Computed values

[r2SCAN + Boltzmann transport] bcc Mo(110) with 8.0 H atoms per nm², deposited at random and annealed, mean of 2 samples, 112 Å² surface cell (remark: this method missed its lab check): fraction of drift momentum lost in surface scattering, 1 - p (0 if specular) = 0.344, one surface's contribution to (ρ − ρ0)d in a thick film, averaged over all current directions = 3.63 μΩ cm nm, (ρ − ρ_bulk)·d per surface of a thick film, current parallel to [001] = 3.54 μΩ cm nm, (ρ − ρ_bulk)·d per surface of a thick film, current parallel to [1-10] = 3.72 μΩ cm nm
[PBEsol + Boltzmann transport] Pnma Rh2Si(010) with one adsorbed F atom per cell, 80 Å² surface cell (remark: the same calculation in r2SCAN missed its lab check on pure metals; a wider cell would probably scatter more): fraction of drift momentum lost in surface scattering, 1 - p (0 if specular) = 0.622, one surface's contribution to (ρ − ρ0)d in a thick film, averaged over all current directions = 14.14 μΩ cm nm, (ρ − ρ_bulk)·d per surface of a thick film, current parallel to [100] = 19.10 μΩ cm nm, (ρ − ρ_bulk)·d per surface of a thick film, current parallel to [001] = 9.20 μΩ cm nm, diffuse scattering cross section per defect = 15.2 Å², increase in ρt over the clean surface, normalized to 1 defect per nm² = 3.44 μΩ cm nm
[LAK + Boltzmann transport] SiC/Al(111) interface with fcc Al and a thin melt-quenched SiC layer, layer of 43 atoms per nm², mean of 2 samples, 111 Å² surface cell (remark: the same calculation in r2SCAN missed its lab check; a learned potential made the layer): fraction of drift momentum lost in surface scattering, 1 - p (0 if specular) = 0.946, resistivity size-effect coefficient per surface, Δρ × t, thick-film limit = 9.15 μΩ cm nm
[r2SCAN + Boltzmann transport] Mo/Si-terminated A15 Mo3Si(100) with a flat, clean surface, primitive surface cell (remark: this method missed its lab check on pure metals): fraction of drift momentum lost in surface scattering, 1 - p (0 if specular) = 0.117, one surface's contribution to (ρ − ρ0)d in a thick film, averaged over all current directions = 2.33 μΩ cm nm, product of film thickness and extra resistivity from each surface of a thick film, along the less resistive of two surface axes at right angles = 2.22 μΩ cm nm, excess resistivity–thickness product per surface of a thick film for transport along the more resistive of two orthogonal surface directions = 2.43 μΩ cm nm, diffuse scattering fraction 1 - p before relaxation (0 for specular scattering) = 0.122, resistivity size-effect coefficient per surface, Δρ × t, thick-film limit, diffuse limit (p = 0) = 19.95 μΩ cm nm
[PBEsol + Boltzmann transport] fcc Cu(111) with 5.6 N atoms per nm², deposited at random and annealed, mean of 2 samples, 89 Å² surface cell (remark: the same calculation in r2SCAN missed its lab check; some of the deposited atoms didn't stay): fraction of drift momentum lost in surface scattering, 1 - p (0 if specular) = 0.883, resistivity size-effect coefficient per surface, Δρ × t, thick-film limit = 10.20 μΩ cm nm
[PBEsol + Boltzmann transport] single Cl adsorbate per surface cell on the (110) surface of CsCl-type IrAl, 101 Å² surface cell (remark: the same calculation in r2SCAN missed its lab check on pure metals; a wider cell would probably scatter more): fraction of drift momentum lost in surface scattering, 1 - p (0 if specular) = 0.315, one surface's contribution to (ρ − ρ0)d in a thick film, averaged over all current directions = 12.85 μΩ cm nm, (ρ − ρ_bulk)·d per surface of a thick film, current parallel to [001] = 5.36 μΩ cm nm, (ρ − ρ_bulk)·d per surface of a thick film, current parallel to [1-10] = 20.13 μΩ cm nm, diffuse scattering cross section per defect = 8.4 Å², increase in ρt over the clean surface, normalized to 1 defect per nm² = 3.42 μΩ cm nm
[PBEsol + Boltzmann transport] Al termination of CsCl-type NiAl(100) with atomic H adsorbed at a coverage of one atom per cell, 131 Å² surface cell (remark: the same calculation in r2SCAN missed its lab check on pure metals): fraction of drift momentum lost in surface scattering, 1 - p (0 if specular) = 0.048, resistivity size-effect coefficient per surface, Δρ × t, thick-film limit = 0.55 μΩ cm nm, diffuse scattering cross section per defect = 3.3 Å², increase in ρt over the clean surface, normalized to 1 defect per nm² = 0.38 μΩ cm nm
[LAK + Boltzmann transport] Al-terminated θ-CuAl2(001) with a flat, clean surface, 144 Å² surface cell (remark: the same calculation in r2SCAN missed its lab check on pure metals): fraction of drift momentum lost in surface scattering, 1 - p (0 if specular) = 0.180, resistivity size-effect coefficient per surface, Δρ × t, thick-film limit = 3.64 μΩ cm nm, diffuse scattering fraction 1 - p before relaxation (0 for specular scattering) = 0.177, resistivity size-effect coefficient per surface, Δρ × t, thick-film limit, diffuse limit (p = 0) = 20.23 μΩ cm nm
[PBEsol with spin–orbit coupling + Boltzmann transport] Ta-terminated CuAl2-type Ta2Si(101) with a flat, clean surface, cut with its top layer 0.34 Å above the next (Si) layer, primitive surface cell (remark: the same calculation in r2SCAN missed its lab check on pure metals): fraction of drift momentum lost in surface scattering, 1 - p (0 if specular) = 0.668, one surface's contribution to (ρ − ρ0)d in a thick film, averaged over all current directions = 34.59 μΩ cm nm, (ρ − ρ_bulk)·d per surface of a thick film, current parallel to [010] = 29.68 μΩ cm nm, (ρ − ρ_bulk)·d per surface of a thick film, current parallel to [10-1] = 39.28 μΩ cm nm, diffuse scattering fraction 1 - p before relaxation (0 for specular scattering) = 0.674, resistivity size-effect coefficient per surface, Δρ × t, thick-film limit, diffuse limit (p = 0) = 51.77 μΩ cm nm
[LAK + Boltzmann transport] fcc Ir(110) with surface roughness modeled by 0.5 monolayer of extra Ir atoms at randomly chosen lattice positions, mean of 2 samples, 125 Å² surface cell (remark: the same calculation in r2SCAN missed its lab check): fraction of drift momentum lost in surface scattering, 1 - p (0 if specular) = 0.823, one surface's contribution to (ρ − ρ0)d in a thick film, averaged over all current directions = 5.83 μΩ cm nm, (ρ − ρ_bulk)·d per surface of a thick film, current parallel to [1-10] = 4.56 μΩ cm nm, (ρ − ρ_bulk)·d per surface of a thick film, current parallel to [001] = 7.10 μΩ cm nm
[PBEsol + Boltzmann transport] Co/Si-terminated B20 CoSi(210) with a flat, clean surface, cut with its top layer 0.18 Å above the next (Co/Si) layer, termination variant 1, primitive surface cell (remark: the same calculation in r2SCAN missed its lab check on pure metals; leaves out conduction by topological surface states; a lower electronic state was found but not used): fraction of drift momentum lost in surface scattering, 1 - p (0 if specular) = 0.312, one surface's contribution to (ρ − ρ0)d in a thick film, averaged over all current directions = 57.71 μΩ cm nm, (ρ − ρ_bulk)·d per surface of a thick film, current parallel to [001] = 28.88 μΩ cm nm, (ρ − ρ_bulk)·d per surface of a thick film, current parallel to [1-20] = 86.13 μΩ cm nm, diffuse scattering fraction 1 - p before relaxation (0 for specular scattering) = 0.293, resistivity size-effect coefficient per surface, Δρ × t, thick-film limit, diffuse limit (p = 0) = 184.86 μΩ cm nm
[r2SCAN + Boltzmann transport] D019 Al3Y(0001) under a thin melt-quenched TiN layer, layer of 44 atoms per nm², mean of 2 samples, 137 Å² surface cell (remark: this method missed its lab check on pure metals; a learned potential made the layer; so thin a layer can crystallize, which makes the result depend on the cell): fraction of drift momentum lost in surface scattering, 1 - p (0 if specular) = 0.720, resistivity size-effect coefficient per surface, Δρ × t, thick-film limit = 43.19 μΩ cm nm